Within r²SCAN, a Zn atom (with a share of the trapped electrons; neighbours O at 1.87 and 1.93 Å; nearest metal In at 2.57 Å; 2.35 Å from the defect) at an O vacancy (charge 0; the missing O was bonded to 1 In, 1 Ga and 2 Zn; nearest metals Zn at 2.1 Å, Ga at 2.2 Å, In at 2.3 Å, Zn at 2.4 Å and Zn at 3.0 Å) in low-density amorphous InGaZnO$_4$ (4.75 g/cm³) (remark: not checked against measurements; a learned potential made the glass; with the core hole its sign may differ) is found to have an initial-state Zn 1s binding-energy shift (relative to its element's mean in the defect-free film) of 0.80 eV and an initial-state Zn 1s binding-energy shift (relative to the same atom without the defect) of 0.53 eV.